Calculated properties

AlNiRuNb in I-4m2, at 6 GPa by DFT-PBEsol => average DOS within approximately ±0.2 eV of the Fermi level 0.635 states/eV per atom, mean Fermi velocity ⟨vF⟩ 2.365 10⁵ m/s
Cd4HgSSe4 in R3m, +1.6% biaxial strain in the (0001) plane by r²SCAN+D4+SOC => volume 28 A^3/atom